DFT results

r²SCAN+rVV10 gives P2$_1$/m HfTe$_3$(001) grown on P4/nmm LaOF(100) a shortest nearest-neighbor distance across the interface of 3.67 Å and an interfacial dipole energy of 0.19 eV. r²SCAN+rVV10 predicts that P6$_3$/mmc TaS$_2$(0001) grown on P4/nmm Bi$_2$OS$_2$(001) has a shortest nearest-neighbor distance across the interface of 3.51 Å and an interfacial dipole energy of 0.66 eV. r²SCAN+rVV10 gives Cmcm NiB(110) grown on R$\bar{3}$m LaCuO$_2$(01$\bar{1}$2) a shortest nearest-neighbor distance across the interface of 1.93 Å and an interfacial dipole energy of 1.42 eV. r²SCAN+rVV10 predicts that Fd-3m LuIr2(100) on Pnma CaSnO3(100) has a shortest nearest-neighbor distance across the interface of 2.03 Å and an interfacial dipole energy of -1.05 eV.